DFT results

crystal & space group & case & functional & average nearest-neighbor distance ⟨d_NN⟩ [Å] & separation of the film's two opposite outermost atomic planes [Å] & minimum interatomic distance [Å] \\
\hline
TaTiO4 (010) surface & P21/c & 9.4 Å film & DFT-r2SCAN & 1.922 & 9.088 & 1.866 \\
indium(III) phosphate (InPO4) & I-4 & (100) surface, 5.2 Å film & DFT-PBEsol & 1.642 & 3.032 & 1.533 \\